One impact of a neutral 25 eV Ar atom on clean Si(100)-p(2×2) with buckled dimers (incident 75° off normal, on a line 0.90 Å from Si at the top and 1.96 Å from Si 0.7 Å below the top, slab at 0 K, depth measured down from the highest host atom, negative above it) was studied in r2SCAN molecular dynamics (remark: one trajectory, not a mean), where its projectile kinetic energy at 152.1 fs equals 19.94 eV. One impact of a neutral 25 eV H atom on a-SiO<sub>2</sub> with F (reconstructed) (normal impact, in-plane distance from the aim point 0.56 Å for F (depth 1.4 Å) and 0.92 Å for Si (depth 2.3 Å), sample at 0 K, depths referenced to the topmost host atom, negative outward) was studied in r2SCAN molecular dynamics (remark: one trajectory, not a mean; a learned potential made the glass), where its projectile kinetic energy at 68.4 fs equals 10.81 eV.